Calculated properties

* Ti2NbN3 (I4/mmm): PET-MAD-S 1.6 (machine-learned potential) atomic volume 10.0 A^3/atom